DFT results

Cs2ErAlO4 (No. 82) by PBE0 → density 5.43 g/cm³, energy above competing phases 32 meV/atom
Ca2AuO3 (No. 12) by r²SCAN+rVV10 → density 6.52 g/cm³, energy above competing phases 145 meV/atom, cohesive energy 4.95 eV/atom